Simulation summary

1. Al1 Ir1 (space group Pm$\bar{3}$m), Ti_Ir at the (110) APB, 1/2[1$\bar{1}$1] shift, after a sideways translation away from the ideal geometry: DFT-r2SCAN local magnetic moment on Ti in the bulk-like region away from the fault 1.47 Bohr magnetons